Simulation summary

[LAK on r2SCAN geometries] Ga-Zn-O in the amorphous phase (Ga:Zn at. ratio 2:1), O atom (bonded to 2 Ga; 2.19 Å from the defect) at an O vacancy holding one H (charge +1; as H on metal; the missing O was bonded to 2 Ga and 1 Zn; nearest metals Ga at 1.8 Å, Zn at 2.1 Å, Ga at 2.7 Å, Ga at 3.6 Å and Ga at 3.6 Å) (remark: such values missed their lab check; a learned potential made the glass): ¹⁷O QCC (C_Q) = 4.31 MHz
[r2SCAN] In-Zn-O in the amorphous phase (In:Zn at. ratio 1:2), O atom (bonded to 1 In and 3 Zn; 3.33 Å from the defect) at an O vacancy (charge 0; the missing O was bonded to 3 In and 2 Zn; nearest metals Zn at 1.6 Å, In at 1.9 Å, In at 2.4 Å, Zn at 2.4 Å and In at 2.7 Å) (remark: such values missed their lab check; a learned potential made the glass; includes a lasting rearrangement of the glass): ¹⁷O QCC (C_Q) = -1.09 MHz, EFG tensor asymmetry = 0.55
[r2SCAN+rVV10//rev-vdW-DF2] reaction N2H4* → 2 NH2* on Ru(0001) precovered with 1.3 dmpd per nm², 1.59 nm² cell, dmpd: 2,4-dimethylpentadienyl (remark: the same calculation in rev-vdW-DF2 missed its lab check on clean surfaces' barriers): forward activation barrier from the adsorbed reactant = 0.36 eV, reverse activation barrier from the separately adsorbed products = 2.23 eV
[r2SCAN] zircon-type O4SiZr, boron diffusing interstitially, path: the lowest for long-range travel, charge -1 (remark: a rival form or path lies close; not checked against measurements): lowest principal value of the migration dipole tensor, P_saddle − ⟨P_ground⟩ with the ground state averaged over its orientations (positive when it dilates the lattice) = -17.6 eV, middle principal value of the elastic dipole difference between the transition state and the orientational average of the ground state, positive for expansion = -6.3 eV, max. principal value of the migration dipole tensor, transition state minus orientational average of the ground state (> 0 for expansion) = 7.9 eV
[rev-vdW-DF2] clean Si(001)-2×1, with its top two layers of Ge, band of the Ge-H stretch of GeH bonded to three Ge (one mode per cell) at the reacting site after the step AsH3(g) → AsH2* + H* (at the two atoms of one dimer (bare Ge and bare Ge)), in-plane cell area of 2.4 nm² (remark: the product may have lower forms): harmonic normal-mode frequency = 1971 cm-1
[TASK on r2SCAN geometries] anatase TiO2 (I41/amd) with Ge on 6.25% of the Ti sites (1.8×10²¹ cm⁻³), periodic array of neutral dopants, at the undoped r2SCAN lattice, no spin-orbit coupling (remark: the same calculation in HSE06 missed its lab check; other states lie between the host-like edges): calculated doping-induced band gap change between the host-like band edges = 0.049 eV
[PBEsol] O-deficient, Mg-doped monoclinic HfO2 (P21/c), 6.25% of cation sites holding Mg and 3.12% of O sites empty for charge neutrality, epitaxial constraint: polar phase (111), biaxial strain -2%, orientation of lowest energy for this phase, 1 SQS, Hf30Mg2O62 (remark: not checked against measurements; the monoclinic phase is strongly distorted): smallest pseudocubic lattice constant = 5.037 angstrom, median of the three pseudocubic lattice parameters = 5.123 angstrom, largest of the three pseudocubic cell lengths = 5.286 angstrom
[HSE06] Ge dangling bond (backed by two Ge and one O) with added O near the interface of GeO2 on Ge(001), 0.8 Å on the germanium side of interface no. 1 (remark: one site in one model; a metastable level; a lower structure may be missing; the passivant also bonds to other atoms; includes a wider rearrangement of the stack; this method missed its lab check): +1/0 trap level above the germanium valence band edge = 0.30 eV
[r2SCAN on HSE06 geometries] monoclinic Ga2O3, mercury-for-gallium substitution (Hg_Ga), charge +1, spin 1, on the Ga site with 6 O at a mean 2.00 Å, about Cs symmetry, nucleus: Hg with 6 O at 2.09 to 2.20 Å, part of the defect and with the most spin: spin-up minus spin-down electron count in the atom's Voronoi cell = 0.413 electrons
[r2SCAN] wurtzite AlN (P63mc), C on N's site next to interstitial H, charge +4, C1 symmetry, local vibrational mode: the highest of 4, mainly a stretch of C-H (remark: the structure may be metastable in r2SCAN): H→D isotope shift of the defect's harmonic vibrational frequency = -847.0 cm-1, ratio of harmonic wavenumbers before and after replacing the H atom in the defect with deuterium = 1.363, change in harmonic wavenumber when the defect's carbon-12 atom is replaced by carbon-13 = -8.8 cm-1
[HSE06] MgSe2Zn (P-4m2, no. 115), phosphorus-for-zinc substitution (P_Zn), alloy with ordered site occupancies (remark: the host's gap may be too narrow): (+/0) CTL above the VBM = 1.75 eV, (+/0) CTL below the CBM = 1.19 eV, (0/-) CTL above the VBM = 2.29 eV, (0/-) CTL below the CBM = 0.65 eV
[r2SCAN molecular dynamics] initially bare amorphous InGaZnO4 surface with O replaced by 2 F (0.9 per nm²), recoil ejection of InF from the surface, kick along the outward normal to the group InF as a whole with ligands that it shared with its neighbours, which has 3 In-O and 1 F-Ga bonds to the surface and whose In lies 1.10 Å below the highest atom, 1.16 nm² cell at 0 K, one trajectory after a recoil of 13.1 eV (remark: a learned potential made the glass): pull-back force on InF at 13.51 fs = 3.98 eV/Å, pull-back force on InF at 24.61 fs = 4.62 eV/Å, pull-back force on InF at 39.52 fs = 4.91 eV/Å, pull-back force on InF at 55.83 fs = 3.63 eV/Å, pull-back force on InF at 78.43 fs = 2.64 eV/Å, pull-back force on InF at 102.43 fs = 2.44 eV/Å